Calculated properties

amorphous SiO2 film surface with an areal OH density of 4.1/nm², full inhibitor layer of p-toluidine (bound by toluidine + OH* → C7H8N* + H2O), A = 1.45 nm², θ = 3.4 molecules nm⁻²
functional: HSE06-D3(BJ)//r2SCAN+rVV10
remark: r2SCAN+rVV10 missed its lab check on layers' densities and losses; one patch of a glass that a learned potential made; the full layer is unfavourable at 200 °C and 100 Pa; the slab has a lower form; this layer may not form
average energy change of the reaction per molecule: -0.01 eV
ΔE_r of re-attaching the weakest-held molecule: -0.08 eV

Rh(CH2CHCH2)3 adsorbed on the Al/Rh-terminated RhAl(110) surface
functional: rev-vdW-DF2
remark: this method missed its lab check
ΔE_ads (negative for stable adsorption): -0.80 eV
formation energy, ΔE_form, using solid Rh, CH4 gas and H2 gas as references: 9.64 eV